Computed values

r2SCAN gives Li₂La₂Rh₄B (space group No. 139) a states at the Fermi level of 0.21 per eV per atom.